Task: estimate the rev-vdW-DF2 result for SiAsS3 (C2/m).
Answer: cell volume per atom 22.1 A^3/atom